Calculated properties

1. SrCaS6 (P-4, no. 81): DFT (r2SCAN) formation energy per atom -1.16 eV atom⁻¹
2. Rb2Li2Cd2Se3S (C2, no. 5): mBEEF (remark: doubtful: it includes the strain energy of another functional's geometry) formation energy per atom -1.18 eV atom⁻¹
3. MoIr (Cmmm): DFT-PBEsol formation energy per atom -0.21 eV atom⁻¹
4. Zn2Sn2Bi3As (C2, no. 5): DFT-PBEsol formation energy per atom 0.06 eV atom⁻¹
5. Al7P2As3Sb2 (R3m): optB88-vdW (remark: doubtful: it includes the strain energy of another functional's geometry) formation energy per atom -0.48 eV atom⁻¹
6. LuNbN2 (P63/mmc, no. 194): DFT (r2SCAN) formation energy per atom -1.75 eV atom⁻¹
7. Ta4W (R-3m, no. 166): MACE-MPA-0 (machine-learned potential) formation energy per atom -0.04 eV atom⁻¹
8. Pd4TeSe7 (P3m1, no. 156): hybrid DFT (HSE06) formation energy per atom -0.31 eV atom⁻¹
9. Rb3ClBr2 (P-3m1, no. 164): DFT (LDA) formation energy per atom -2.21 eV atom⁻¹
10. Cd3ZnSTe3 (Amm2): hybrid DFT (HSE06) formation energy per atom -0.59 eV atom⁻¹
11. Mg2PtAg (Fm-3m, no. 225): hybrid DFT (HSE06) (remark: doubtful: it includes the strain energy of another functional's geometry) formation energy per atom -0.62 eV atom⁻¹
12. BaRhSi2 (R-3m, no. 166): PET-OMAD-S (machine-learned potential) formation energy per atom -0.73 eV atom⁻¹
13. Cs3RbPd2Te4 (C2, no. 5): PET-OMAD-S+D3(BJ) (machine-learned potential) formation energy per atom -0.78 eV atom⁻¹
14. AlGaPN (I-4m2, no. 119): optB88-vdW formation energy per atom -0.02 eV atom⁻¹
15. Mo3Rh2Pt (P-6m2, no. 187): DFT (LDA) formation energy per atom -0.15 eV atom⁻¹
16. Li2SOH2 (Pmn21): MACE-MPA-0 (machine-learned potential) formation energy per atom -1.20 eV atom⁻¹
17. Ti2Ta3WC3 (P3m1, no. 156): hybrid DFT (HSE06) formation energy per atom -0.68 eV atom⁻¹
18. BaPtAl3 (I4mm, no. 107): r2SCAN+SOC formation energy per atom -0.65 eV atom⁻¹
19. In3Al2GaP6 (C2/m, no. 12): hybrid DFT (HSE06) formation energy per atom -0.11 eV atom⁻¹
20. In4SeS3 (Cm, no. 8): DFT (LDA) formation energy per atom -0.59 eV atom⁻¹
21. ReSTe (F-43m, no. 216): rev-vdW-DF2 formation energy per atom -0.47 eV atom⁻¹
22. ZrTiN2 (Pmmn, no. 59): DFT (r2SCAN) formation energy per atom -1.89 eV atom⁻¹
23. SrSc2In3 (P4/mmm, no. 123): vdW-DF-cx (remark: doubtful: it includes the strain energy of another functional's geometry) formation energy per atom -0.47 eV atom⁻¹
24. Li3TaTe4 (P-43m, no. 215): DFT (LDA) (remark: doubtful: it includes the strain energy of another functional's geometry) formation energy per atom -0.56 eV atom⁻¹